First-principles data

[RPBE ΔSCF on r2SCAN+rVV10 geometries] 1 ML H(fcc)/Ru(0001), surface Ru atom (bonded to H and 12 Ru; 2.1 Å below the adsorbate-free surface's top heavy atom; one of 3 alike) beside intact adsorbed SiH2(NEt2)2, coverage 0.63 per nm² (remark: its lab check passed, but had no case like this; at best metastable, as a reacted form is lower): core-level Ru 3d5/2 binding energy (from the Fermi level, calibrated to one measured line) = 280.04 eV, core-level Ru 3d5/2 binding-energy shift (relative to the substrate's own line) = 0.04 eV